Computed values

Task: estimate the r2SCAN result for the (10-1) surface of LaB3O6 (C2/c).
Answer: IP 6.53 eV

Task: estimate the r2SCAN result for orthorhombic LaIn5 (Immm).
Answer: modulus of rigidity (G) 23 GPa and Young's modulus (Y) 59 GPa

Q: What does r2SCAN give for cubic Au2TiAl (Fm-3m)?
A: The B0 is 156 GPa.

Q: What does r2SCAN give for CrB-type niobium monoboride (Cmcm)?
A: The ΔEf is -0.86 eV/atom.

Q: What does r2SCAN give for tetragonal Mg3MnTe4 (I-42m)?
A: The B0 is 38 GPa.

Q: What does r2SCAN give for tetragonal Sr2Ca2P2O (I4/mmm)?
A: The computed bandgap energy is 1.51 eV.

Task: estimate the r2SCAN result for orthorhombic Sm3CoGa2 (Pnma).
Answer: volume per atom 23.9 A^3/atom

Q: What does r2SCAN give for rhombohedral barium silicofluoride (BaSiF6) (R-3m)?
A: The magnetization M is 0.00 μB per atom.

Q: What does r2SCAN give for a hexagonal MnNiGa(11-24) slab?
A: The surface energy σ is 1.64 J/m2.

Task: estimate the r2SCAN result for tetragonal Ti2CrRh (P4/mmm) (remark: the magnetic order is undecided).
Answer: site magnetic moment (max.) 1.62 Bohr magnetons, magnetization 0.17 T, abs((N_↑ − N_↓)/(N_↑ + N_↓)) at EF 59 % and magnetic energy difference ΔE = E_other − EFM (lowest-energy other order) 0.0 meV per magnetic atom

Q: What does r2SCAN give for Ti4PdCu (Cmmm)?
A: The modulus of rigidity (G) is 53 GPa and the Young's modulus (Y) is 141 GPa.

Q: What does r2SCAN give for cubic Ca4Al6O12Te (I-43m)?
A: The magnetization M is 0.00 μB per atom.